We ran r²SCAN+rVV10 on an m-HfO₂ (110) slab in vacuum (P21/c, 8 cation layers) (bare slab subjected to a biaxial strain of -1.5%) (remark: not checked against measurements) and found that its spacing between cation layers 1 and 2 (counted from the surface, mean of both faces) is 1.298 Å, its spacing between cation layers 2 and 3 (counted from the surface, mean of both faces) is 2.251 Å, its spacing between cation layers 3 and 4 (counted from the surface, mean of both faces) is 1.464 Å and its spacing between cation layers 4 and 5 (counted from the surface, mean of both faces) is 2.157 Å.
We ran r²SCAN+rVV10 on an isolated slab with 6 metal-atom layers built from bulk ferroelectric Pca21 Hf₀.₅Zr₀.₅O₂ in the (111) orientation (polarization along c, Hf and Zr on alternating planes, (1×2) surface cell of 91 Å² with 2 OH⁻ bound to the positive side and 2 H⁺ to the negative side) (remark: not checked against measurements) and found that its spacing between cation layers 1 and 2 (counted from the polarization's positive face) is 2.962 Å, its spacing between cation layers 2 and 3 (counted from the polarization's positive face) is 2.943 Å, its spacing between cation layers 3 and 4 (counted from the polarization's positive face) is 2.947 Å, its spacing between cation layers 4 and 5 (counted from the polarization's positive face) is 2.952 Å and its spacing between cation layers 5 and 6 (counted from the polarization's positive face) is 2.938 Å.
We ran r²SCAN+rVV10 on an isolated slab with 6 metal-atom layers built from bulk ferroelectric Pca21 ZrO₂ in the (001) orientation (polar axis [001], (1×2) surface cell of 53 Å² with 3 × (OH⁻ adsorbed on the P+ surface, H⁺ on the P− surface)) (remark: not checked against measurements) and found that its spacing between cation layers 1 and 2 (counted from the polarization's positive face) is 2.545 Å, its spacing between cation layers 2 and 3 (counted from the polarization's positive face) is 2.548 Å, its spacing between cation layers 3 and 4 (counted from the polarization's positive face) is 2.543 Å, its spacing between cation layers 4 and 5 (counted from the polarization's positive face) is 2.552 Å and its spacing between cation layers 5 and 6 (counted from the polarization's positive face) is 2.545 Å.
We ran r²SCAN+rVV10 on a freestanding anatase (I41/amd) TiO₂ (001) slab with 6 cation layers (2×2 supercell, 1 NH₃ adsorbed on each surface per 57 Å² cell) (remark: not checked against measurements) and found that its spacing between cation layers 1 and 2 (counted from the surface, mean of both faces) is 2.371 Å, its spacing between cation layers 2 and 3 (counted from the surface, mean of both faces) is 2.385 Å and its spacing between cation layers 3 and 4 (counted from the surface, mean of both faces) is 2.386 Å.